compound	space group	functional	DOS within ~0.2 eV of E_F [states/eV per atom]	Hill-averaged shear modulus G_H [GPa]	E_Hill [GPa]	isotropic Poisson ratio (VRH)	aggregate compressional wave velocity V_P [km s⁻¹]	isotropic aggregate V_S [km s⁻¹]
Pd₈AgAu	P2/m, #10	r²SCAN	1.645	41.60	115.5	0.388	4.272	1.826